ferroelectric Pca2_1 Hf0.5Zr0.5O2(001) film sandwiched between Ti-terminated TiN(111) electrodes under short-circuit conditions, 8 cation planes thick, ordered alloy, rock-salt TiN strained to fit the film, abrupt single-domain model, polarization counted from cubic fluorite, with 1/2 N added for each outermost cation at its top interface, polarized toward the top interface, planes counted from the interface that the polarization points away from
functional: r²SCAN+rVV10
remark: not checked against measurements
Fermi-level density of states of cation layer 7: 0.16 per eV per cation
Fermi-level density of states of cation layer 8: 0.20 per eV per cation

Mo(110) with half a monolayer of O adsorbed at three-fold hollows in a (2×1) pattern, P atom (bonded to 3 H, and to Mo of the surface) of intact adsorbed PH3, areal coverage of 0.89 per square nanometer
functional: r²SCAN ΔSCF on r²SCAN+rVV10 geometries
remark: not checked against measurements
ΔBE(P 2p3/2) vs. P bonded to 3 H in gas-phase PH3, after adding the work function Φ of the adsorbate-free surface: -1.18 eV
initial-state P 2p3/2 binding energy shift (vs. P bound to 3 H in gaseous PH3, work function of the adsorbate-free surface added): 1.98 eV
P 2p3/2 binding-energy shift due to final-state effects, relative to phosphorus bonded to 3 hydrogen atoms in gaseous PH3, after adding the work function of the surface without adsorbates: -3.16 eV

a-Si3N4 with an areal density of 4.3 per nm² for NH2 and 4.3 per nm² for NH, reaction Mo(MeCp)(CO)2(NO) → Mo(MeCp)(CO)(NO)* + CO (Mo(MeCp)(CO)2(NO) = dicarbonyl(methylcyclopentadienyl)(nitrosyl)molybdenum) at a full inhibitor layer of acetic acid (bound by AcOH + NH2* → C2H3O2* + NH3; 4.3 per nm²), less one molecule per cell,, 1.16 nm² supercell, gas pressure 10 Pa
functional: transition-state theory on HSE06-D3(BJ)//r²SCAN+rVV10
remark: not checked against measurements; its edge-sharing tetrahedra may be unusually reactive; one patch of a glass that a learned potential made; the slab has a lower form; with estimated vibrations
log10 of the rate constant from the adsorbed state in s⁻¹ at 250 °C: -6.8

zinc-blende InP [F-43m, no. 216], Bi on the P site (BiP), neutral charge state
functional: r²SCAN + T-matrix and Boltzmann transport
remark: this method missed its lab check
κ_L at room temperature with 1 × 10¹⁷ defects/cm³: 63.1 W/(m·K)
lattice component of the thermal conductivity at room temperature with 1 × 10¹⁸ defects per cm³: 56.7 W/(m·K)
lattice thermal conductivity (LTC) with 1 × 10^19 defects/cm^3 at room temperature: 41.1 W/(m·K)
lattice heat conductivity for 1 × 10²⁰ defects per cubic centimetre at room temperature: 21.9 W/(m·K)
κ_lat(300 K) at a defect concentration of 1×10²¹ cm⁻³: 8.37 W/(m·K)

an isolated pair of neutral Hg and Bi atoms, lowest electronic state found, relative to the separate atoms
functional: scalar-relativistic PBE0
remark: not checked against measurements
potential energy of interaction with the atoms 1 Å apart: 428.9 eV
potential energy of interaction with the atoms 1.1 Å apart: 276.0 eV

step H2* + F* → HF* + H* on the (111) facet of Ir
functional: rev-vdW-DF2
remark: not checked against measurements
ΔE_rxn (species adsorbed separately): -0.87 eV

interstitial O atom in the subsurface layers of the Al/Ir-terminated IrAl(110) slab, O coverage 9.8 atoms/nm² (5 per cell), most weakly bound atom at its most stable site 2.15–4.3 Å below the surface, the rest staying adsorbed
functional: rev-vdW-DF2
remark: this method missed its lab check on pure metals; a whole plane shifted sideways, so it may depend on the slab's size; metastable, as a structure with a displaced host atom lies lower
energy difference ΔE with respect to O at the surface adsorption site: 3.32 eV

gaseous FeF2(CO)3⁻, doublet, anion of: tricarbonyldifluoroiron
functional: ωB97X-D3(BJ)
remark: a ground state's spin is unsure
zero-point energy: 0.761 eV